First-principles data

When Ba3Cr2S6 (R-3c, no. 167) is calculated with HSE06, the calculated band gap is 2.10 eV.